compound; case; method; remark; quadrupole coupling C_Q of ¹⁷O [MHz]; field-gradient asymmetry η
low-density a-InGaZnO₄ (ρ = 5.24 g/cm³); "O atom (bonded to 2 Ga and 1 Zn; 3.94 Å from the defect) at an O vacancy holding two H (charge +2; as one H on metal and a hydroxyl; the missing O was bonded to 2 In and 2 Zn; nearest metals Zn at 1.9 Å, Zn at 2.0 Å, In at 2.3 Å, In at 2.7 Å and Ga at 3.5 Å)"; DFT-r2SCAN; "such values missed their lab check; a learned potential made the glass"; 5.75; 0.26